Computed values

crystal, space group, theory, lowest optical phonon at the zone centre (negative if imaginary) [cm⁻¹]
MgRh2NiC, P4/mmm, MACE-MPA-0 (machine-learned potential), 78.58
TiNbC₂, Pmm2, DFT-HSE06, -89.47